First-principles data

4H-SiC, silicon antisite on the carbon site paired with the carbon vacancy, 4H polytype, charge +2, C1 symmetry, local vibrational mode: the 2nd highest of 2, in a phonon gap
functional: r²SCAN
remark: its lab check passed, but had no case like this
harmonic wavenumber: 649 1/cm

a-SiO₂ terminated by OH at an areal density of 4.1 nm⁻², band of the Si-H stretch of SiH2 bonded to I and O (2 modes per cell) at the reacting site after the step O-H* + SiH2I2 → O-SiH2I* + HI, cell area 1.5 nm²
functional: GGA-PBEsol
remark: such values missed their lab check in r2SCAN+rVV10; one small patch, and a learned potential made the glass; the product may have lower forms
mean harmonic wavenumber weighted by IR intensity: 2190 1/cm

β-Si₃N₄(0001) surface terminated with 6.0 NH₂ and 6.0 NH per nm², band of the scissor of NH2 bonded to Si (2 modes per cell) at the reacting site before the step N-H* + SiMe3Cl → N-SiMe2Cl* + CH4, cell area 1.5 nm²
functional: HSE06-D3(BJ)
remark: such values missed their lab check in r2SCAN+rVV10
mean harmonic wavenumber weighted by IR intensity: 1535 1/cm

wurtzite GaN (P6₃mc), hydrogen in an interstitial position paired with the nitrogen self-interstitial, charge 0, C1 symmetry, local vibrational mode: the 2nd highest of 8, a bend or wag of H across its bond to N
functional: RPBE at r2SCAN's lattice
harmonic wavenumber: 1429 1/cm

monoclinic HfO2 (P21/c), N on O's site next to Ti on Hf's site, charge +2, at a 3-fold site of O, C1 symmetry, local vibrational mode: the only one, mainly a stretch of O-N
functional: RPBE at r2SCAN's lattice
remark: its lab check passed, but had no case like this
harmonic wavenumber: 979 1/cm

otherwise hydrogen-terminated Si(111) surface, band of the umbrella of SiH3 bonded to Si (one mode per cell) at the reacting site after the step SiH4(g) → SiH3* + H* (at two neighbouring top atoms (bare Si and bare Si)), cell area 1.2 nm²
functional: r2SCAN+rVV10
remark: the product may have lower forms
harmonic wavenumber: 860 1/cm
harmonic band position after H → D exchange: 639 1/cm

sinoite (Si₂N₂O), substitutional carbon impurity at the nitrogen site paired with a substitutional carbon impurity at the nitrogen site, charge +2, C1 symmetry, local vibrational mode: the highest of 2, shared by the defect's C and C
functional: r²SCAN
remark: its lab check passed, but had no case like this; the structure may be metastable in r2SCAN; may lie within the host's longitudinal optical band
harmonic wavenumber: 1278 1/cm
harmonic LVM frequency ω of the doubly ¹³C-labeled defect (both ¹²C replaced): 1232 1/cm
ω_harm (²⁸Si → ³⁰Si at one Si 1.75 Å from defect C): 1276 1/cm

wurtzite BeO (P6₃mc), hydrogen in an interstitial position, charge +1, C3v symmetry, local vibrational mode: the only one, mainly a stretch of O-H
functional: PBEsol at r2SCAN's lattice
harmonic wavenumber: 3682 1/cm

2H-MoS₂, substitutional oxygen impurity at the sulfur site paired with a substitutional tantalum impurity at the molybdenum site, 2H polytype, at the measured lattice, charge -1, Cs symmetry, local vibrational mode: the 2nd highest of 3
functional: HSE
remark: may lie within the host's longitudinal optical band
harmonic wavenumber: 502 1/cm

surface-hydroxylated α-Al₂O₃(0001) with bridge-bonded OH at an areal density of 15.3 nm⁻², band of the O-H stretch of hydrogen-bonded OH bonded to two Al and Mo (the lower in wavenumber of 2 such; one mode per cell) at the reacting site after the step O-H* + MoOCl4 → O-MoOCl3* + HCl, cell area 1.4 nm²
functional: GGA-PBEsol
remark: such values missed their lab check in r2SCAN+rVV10; the product may have lower forms
harmonic wavenumber: 3232 1/cm

bare AlN(10-10), band of the Al-N stretch of N bonded to Al and two C (mixed with the motion of the slab's own bonds; one mode per cell) at the reacting site after the step SiMe3(NMe2) → SiMe3* + NMe2*, 0.9 nm² cell
functional: GGA-PBEsol
remark: the product may have lower forms
harmonic wavenumber: 618 1/cm

hydroxylated monoclinic ZrO₂(1̄11) slab carrying 4.5 bridging OH groups per square nanometer, band of the symmetric Mo-O stretch of O bonded to Mo and Zr (mixed with the skeletal bend at Zr bonded to seven O; one mode per cell) at the reacting site after the step O-H* + MoO2Cl2 → O-MoO2Cl* + HCl, cell area 1.3 nm²
functional: rev-vdW-DF2
remark: such values missed their lab check in r2SCAN+rVV10; the product may have lower forms
harmonic wavenumber: 850 1/cm